Crystal & Case & Theory & Remark & EB(As 3d5/2) (adsorbate-free surface E_vac = 0, calibrated to one experimental line) [eV] \\
\hline
clean (100) surface of germanium with p(2×2) ordering of buckled dimers & As atom (bonded to 3 H, and to Ge of the surface) of intact adsorbed AsH3, areal coverage of 0.78 per square nanometer & r2SCAN ΔSCF on r2SCAN+rVV10 geometries & its lab check passed, but had no case like this; its calibration, in a metal, may not carry over; at best metastable, as a reacted form is lower & 48.26 \\